Calculated properties

Formula  Symmetry  Functional  Bulk modulus [GPa]
KMgSb  P4/nmm  r2SCAN+rVV10  27
Ta4N5  I4/m  r2SCAN+rVV10  319
Tl₂V₃O₇  C2/m  r2SCAN+U  22
Lu₂Hg₉Ge₄F₂₄  P1̄  r2SCAN+D4  31
RaPo  Pm3̄m  PBEsol  31
Sc4P3S  Pm-3m  r2SCAN  105
Cu2Pt2O3  I41/amd  r2SCAN+U  159
CsKrF₃  Cmmm  r2SCAN  21